Simulation summary

crystal; space group; system; method; remark; dissolution energy of Cu from bulk Cu (Nb-rich) [eV]; dissolution energy of Cu from bulk Cu (Si-rich) [eV]
hexagonal NbSi2 (niobium disilicide); #180; Cu on the Nb site (Cu(Nb)), rich limits from the elemental reference phases or the onset of spontaneous vacancy formation, neglecting secondary compound phases; RPBE on r2SCAN geometries; not checked against measurements; 3.19; 1.61